Computed values

1. SiFN(CH3)2* → SiN(CH3)2* + F* on the Si-terminated tetragonal MoSi2(112) surface: harmonic transition-state theory on rev-vdW-DF2 (remark: this method missed its lab check on barriers; the surface itself rearranges) log10(kf/s⁻¹) at 200 °C 3.9, log10(kf/s⁻¹) at 300 °C 5.7, log10(kf/s⁻¹) at 400 °C 6.9
2. (11-20)-plane 180° domain wall of wz-Al0.333Sc0.333Ga0.333N, the armchair inversion boundary, one random arrangement of 240 sites: LDA on r2SCAN+rVV10 geometries (remark: not checked against measurements) domain wall energy per unit area 202 mJ/m², mean domain-wall motion barrier (rigid planar wall, one step) 189 mJ/m²